First-principles data

| Compound | Symmetry | Functional | Index of refraction (n) | Birefringence magnitude |
|---|---|---|---|---|
| SnCuHoCl6 | R3 | r2SCAN, of the electrons alone, at long wavelengths | 1.922 | 0.051 |
| Bi2KO2Cl3 | Cmcm | r2SCAN, of the electrons alone, at long wavelengths | 2.036 | 0.335 |
| RbGa(SeO4)2 | P321 | r2SCAN, of the electrons alone, at long wavelengths | 1.660 | 0.041 |
| In2Zn3Ge3N8 | Pc | r2SCAN, of the electrons alone, at long wavelengths | 2.466 | 0.031 |
| BaSbO3 | Fm-3m | r2SCAN, of the electrons alone, at long wavelengths | 2.455 | 0.000 |
| 3R beta-In2Se3 | - | r2SCAN, of the electrons alone, at long wavelengths | 3.023 | 0.320 |
| Mg5Ca7Te4O24 | P2 | r2SCAN, of the electrons alone, at long wavelengths | 1.852 | 0.002 |
| NaICl4 | P4/mcc | r2SCAN, of the electrons alone, at long wavelengths | 1.928 | 0.605 |